Computed values

amorphous InGaZnO4, In atom (with a share of the trapped electrons; neighbours O at 2.32, 2.37 and 2.51 Å; nearest metal Zn at 3.05 Å; 3.56 Å from the defect) at interstitial H (charge -1; as a hydroxyl; nearest metals Ga at 2.4 Å, In at 2.6 Å, Ga at 2.7 Å, Zn at 2.8 Å and In at 3.3 Å) | r²SCAN (remark: a learned potential made the glass; it may ionize in a larger cell; metals trap two of the electrons, and in HSE06 such forms are almost never as stable as charge +1) | gain of s electrons in the atom's sphere (relative to the same atom without the defect): 0.41